First-principles data

Br⁻ + AsO$_{2}$⁺ ion-pair channel of gas-phase AsO$_{2}$Br under electron impact
functional: B2GP-PLYP-D3(BJ)//ωB97X-D3(BJ)
remark: not checked against measurements
thermochemical onset at 0 K: 9.58 eV